DFT results

- B1 CsH, NM calculation: r2SCAN+rVV10 computed band gap Eg 2.55 eV; vs measured: CsH (Fm-3m): band gap = 4.4 eV (at zero pressure)
- MgAu2O4 (space group P-42c): r2SCAN cell volume per atom 13.6 A^3/atom